DFT results

r2SCAN gives CSnTaZr in No. 164 a lattice constant a of 3.322 Å, a lattice constant c of 14.09 Å, a density of 9.939 g/cm³, a mean distance to the nearest neighbour of 2.433 Å and a shortest distance between two atoms of 2.208 Å.

r2SCAN predicts that TiTaNb2N4 in P4mm has a lattice constant a of 3.059 Å and a lattice constant c of 8.924 Å.